YRh2Ga2 (P4/nmm); BEEF-vdW; DOS within ~0.2 eV of E_F: 0.528 states/eV per atom
Fe3Co2Pt4Ni (Pmm2); HSE12s; DOS within ~0.2 eV of E_F: 0.297 states/eV per atom; spin polarization near the Fermi level: -34.61 %; highest spin moment of any atom: 3.736 μB